First-principles data

| compound | symmetry | method | magnetization μ_0M (r2SCAN) [T] |
|---|---|---|---|
| Fe2GaAl | Pmmm | DFT-r2SCAN | 0.00 |
| VTe2 (vanadium telluride) | P-3m1 | DFT-r2SCAN | 0.00 |
| NiSe (nickel selenide) | P4/nmm | DFT-r2SCAN | 0.00 |
| intermetallic MnFe4 | Fmmm | DFT-r2SCAN | 0.00 |